Calculated properties

With RPBE on rescaled r2SCAN geometries, we obtain for one Ar atom captured by the Al monovacancy in cubic Al3Sc in #221 (Ar adjacent to 4 Sc and 8 Al) (remark: not checked against measurements; the small cell strains the interstitial, raising its energy) a vacancy trapping energy of interstitial argon neglecting zero-point energy (positive when trapping is favorable) of 3.41 eV and an energy released when the vacancy captures an interstitial Ar atom (positive if exothermic, with r²SCAN zero-point correction) of 3.41 eV.